When Fe5Co6Pt2Cu intermetallic (P4mm, No. 99) is calculated with r2SCAN, the computed electronic band gap is 0.00 eV.